PBEsol on HSE06 geometries run on bixbyite In2O3, Tc_{In}, charge +2, spin 1, on the In site with 6 O at a mean 2.19 Å, about C2 symmetry, nucleus: In with 6 O at 2.10 to 2.37 Å, 3.41 Å from the atom with the most spin, mean of 2 alike finished: ¹¹⁵In nuclear quadrupole coupling constant = -80.8 MHz, N↑ − N↓ in the atom's Voronoi cell = 0.004 electrons